| formula | space group | case | functional | remark | result |
|---|---|---|---|---|---|
| cubic LiMgPtSn | F-43m | - | DFT (PBEsol) | - | formation enthalpy -0.69 eV atom⁻¹ |
| orthorhombic Cu2HgGeS2Te2 | Fmm2 | - | WC | - | average DOS within approximately ±0.2 eV of the Fermi level 0.118 states/eV per atom |
| Ba2PbSnSe3S | Pm | on the lattice of Ba2CaSnSe3S | hybrid DFT (HSE06) | - | calculated minimum direct band gap 1.882 eV |
| tetragonal InGa2Al2As5 | I-4m2 | under uniaxial strain of -3% in the [110] direction | DFT (PBEsol) | - | lowest ω_opt(Γ) (< 0 if imaginary) 47.28 1/cm |
| HfCoNiSi3 | R3m | +1% biaxial strain in the (0001) plane, other dimensions held | TM | - | average DOS within approximately ±0.2 eV of the Fermi level 0.352 states/eV per atom; energy difference ΔE with respect to the unstrained lattice 3.161 meV per atom; average in-plane stress (tensile positive) 3.786 GPa |
| cubic IrCuAl2 | Fm-3m | - | hybrid DFT (HSE06) | - | C44 111.5 GPa; Poisson's ratio from the Hill-averaged bulk and shear moduli 0.358 |
| trigonal KInMoWO8 | P3m1 | - | DFT (PBEsol) | - | formation enthalpy -2.03 eV atom⁻¹ |
| orthorhombic Sc4Ag4Al3Ga | Imm2 | - | optPBE-vdW | doubtful: the cell and its end members may not have kept one structure | excess enthalpy over a mechanical mixture of P-6m2 ScAgGa and P-6m2 ScAgAl -1.068 meV per atom |